First-principles data

Formula  Space group  Case  Functional  Remark  Result
hexagonal RuCo4Cu9  P-6m2  Rh on the Co site (site 1 of 2), dopant: Rh, 25%  GGA-PBEsol  -  near-Fermi-level density of states (DOS, window half-width ≈ 0.4 eV) 0.862 states/eV per atom; spin polarization near E_F -35.30 %; total magnetic moment per cell 4.845 μB; maximum site-projected spin moment 1.657 μB
CaNb6Sn6  P6/mmm  Pb substituting for Sn (site 2 of 3), 1 in 18  HSE  -  near-Fermi-level density of states (DOS, window half-width ≈ 0.4 eV) 0.355 states/eV per atom
NbRu2Cu  P4/mmm  -  BEEF-vdW  -  near-Fermi-level density of states (DOS, window half-width ≈ 0.4 eV) 0.949 states/eV per atom
MgPt2Zn2Ga2  R-3m  -  GGA-PBEsol  -  near-Fermi-level density of states (DOS, window half-width ≈ 0.4 eV) 0.263 states/eV per atom
Nb3MnSe6  P6322  I substituting for Se, 1 in 24  GGA-PBEsol  -  near-Fermi-level density of states (DOS, window half-width ≈ 0.4 eV) 0.364 states/eV per atom; spin polarization near E_F 47.48 %; total magnetic moment per cell 17.54 μB; maximum site-projected spin moment 3.965 μB
cubic Ag7In  Fm-3m  Pb on the In site, 1/4 substitution  BEEF-vdW  -  near-Fermi-level density of states (DOS, window half-width ≈ 0.4 eV) 0.247 states/eV per atom
Si2Te3 (disilicon tritelluride)  -  neutral Si vacancy defect (4-fold site) in a sheet, supercell of 30 atoms  HSE  -  near-Fermi-level density of states (DOS, window half-width ≈ 0.4 eV) 0.289 states/eV per atom
hexagonal TiNb2N3  P-6m2  P on the N site (next to 6 Nb), 1/12 substitution  HSE  -  near-Fermi-level density of states (DOS, window half-width ≈ 0.4 eV) 0.310 states/eV per atom
rhombohedral Pd3AgSe6  R3  Te on the Se site (site 1 of 2), 1/24 substitution  GGA-PBEsol  doubtful  near-Fermi-level density of states (DOS, window half-width ≈ 0.4 eV) 0.454 states/eV per atom
orthorhombic La3YSb4  Cmmm  -  HSE  -  near-Fermi-level density of states (DOS, window half-width ≈ 0.4 eV) 0.088 states/eV per atom
monoclinic FeNi3P2  C2/c  neutral Ni vacancy defect (6-fold site), supercell of 24 atoms  HSE  -  near-Fermi-level density of states (DOS, window half-width ≈ 0.4 eV) 0.254 states/eV per atom
monoclinic HfTiMo2N2  Pm  neutral Ti-on-Hf antisite defect, supercell of 24 atoms  optB88-vdW  -  near-Fermi-level density of states (DOS, window half-width ≈ 0.4 eV) 0.499 states/eV per atom